Simulation summary

r²SCAN+U gives MnGa2O4 in #74 an electron effective mass along a of 0.26 mₑ, an electron m* (∥ c) of 0.28 mₑ and a me* along b of 0.29 mₑ.
r²SCAN predicts that SrPuO3 in #74 has a me* along b of 3.1 mₑ and an electron effective mass along a of 36 mₑ.